Calculated properties

Co2Ni2Pt5 [C2/m] by r²SCAN => Co–Co nearest-neighbor distance 2.61 Å, Co–Pt nearest-neighbor distance 2.63 Å, Ni–Pt nearest-neighbor distance 2.63 Å, Pt–Pt nearest-neighbor distance 2.63 Å
ZrVTe4 [C2/m] by r²SCAN+rVV10 => Bader partial charge averaged over Zr sites 1.70 e, Bader partial charge averaged over V sites 1.17 e, Bader partial charge averaged over Te sites -0.72 e